slab model of the tetragonal Hf₀.₅Zr₀.₅O₂ (101) surface (P42/nmc, free-standing, 8 cation layers), 3.6 × 3.6 × 5.2 Å cell setting, Hf/Zr ordered in alternate layers, 4 O removed per 45 Å² of each surface and 2 F added per atom removed by LDA on r2SCAN+rVV10 geometries (remark: not checked against measurements; the film left that phase as it relaxed, and what it became depends on the search) => excess energy per surface area (mean of both faces, relative to the crystal and free HF and H2O at 0 K) -1.214 J/m², energy relative to the bulk monoclinic (P21/c) phase and free HF and H2O at 0 K -128.8 meV per cation, energy change from the bare film (per O replaced by 2 F, taking up HF and giving off H2O, negative if favorable) -1.867 eV, magnitude of the difference between its faces' vacuum levels 0.32 eV
a free-standing (011) film of 5 cation layers cut from polar orthorhombic (Pmn21) HfO2, indexed on a 3.4 × 5.1 × 3.8 Å cell, with 1 × (OH⁻ added on the positive face and H⁺ added on the negative face) per 43 Å² cell, faces named by its polarization as cut by r2SCAN+rVV10 (remark: not checked against measurements; the film left that phase as it relaxed, and what it became depends on the search) => excess energy per surface area (mean of both faces, relative to the crystal and free H2O at 0 K) 1.119 J/m², energy relative to the bulk monoclinic (P21/c) phase and free H2O at 0 K 413.4 meV per cation